Simulation summary

According to r²SCAN+rVV10, Y3Ag3Hg2 [P-62m] has a volume of 23 Å³ per atom.